Calculated properties

BaAuZn (space group P63/mmc) by r2SCAN meta-GGA => atomic volume 28 Å³ per atom
Sn3FeLa3 (space group C2/m) by r2SCAN meta-GGA => atomic volume 29 Å³ per atom